DFT results

Calculations on a freestanding sheet of CrTe<sub>2</sub> (+2% in-plane uniaxial strain perpendicular to the shortest lattice vector) with CHGNet 0.3.0 (machine-learned potential) yield a strain-induced change in total energy of 0.537 meV/atom and an in-plane uniaxial stress (+ tensile, − compressive) of 0.207 N/m.

Calculations on CdZnSnO4 (Imma) (-3% uniaxial strain along [100]) with MACE-MPA-0 (machine-learned potential) yield a strain-induced change in total energy of 4.048 meV/atom and an applied uniaxial stress (σ > 0 for tension) of -3.246 GPa.

Calculations on Ba<sub>2</sub>ZrPbO<sub>6</sub> (P4/mmm) (ε_[001] = -3%, uniaxial) with DFT (PBEsol) yield a strain-induced change in total energy of 11.65 meV/atom and an applied uniaxial stress (σ > 0 for tension) of -8.319 GPa.

Calculations on CdZn5S3Se3 (Cm) (-1.5% biaxial strain in the (001) plane, other dimensions held) with Stillinger-Weber (force field) yield a strain-induced change in total energy of 5.291 meV/atom and a direction-averaged in-plane stress σ<sub>ip</sub> (positive for tension) of -2.666 GPa.

Calculations on SrCu<sub>2</sub>Ga (R-3m) (ε_[0001] = -1%, uniaxial) with PET-MAD-S 1.6 (machine-learned potential) yield a strain-induced change in total energy of 0.626 meV/atom and an applied uniaxial stress (σ > 0 for tension) of -0.987 GPa.

Calculations on KCoF<sub>3</sub> (P4/mmm) (ε_[110] = +0.8%, uniaxial) with MACE-MPA-0 (machine-learned potential) yield a strain-induced change in total energy of 0.197 meV/atom and an applied uniaxial stress (σ > 0 for tension) of 0.557 GPa.

Calculations on In<sub>3</sub>AlN<sub>4</sub> (Pm) (under biaxial strain of +1.5% in the (100) plane) with GFN1-xTB (tight binding) yield a strain-induced change in total energy of 3.272 meV/atom and a direction-averaged in-plane stress σ<sub>ip</sub> (positive for tension) of 2.131 GPa.

With MACE-MPA-0 (machine-learned potential), we obtain for Li<sub>2</sub>NbSe<sub>2</sub> (P-4m2) (under biaxial strain of +2.4% in the (001) plane) (remark: doubtful: it relaxed to a cell whose proportions differ from the given one's by over 8%) a strain-induced change in total energy of 3.042 meV/atom and a direction-averaged in-plane stress σ<sub>ip</sub> (positive for tension) of 0.944 GPa.